First-principles data

PtCo2NiAl4 in #123 by revPBE (remark: doubtful: it includes the strain energy of another functional's geometry) -> energy of mixing from PtNi3Al4 and PtCo3Al4 in the P4/mmm structure 4.604 meV/atom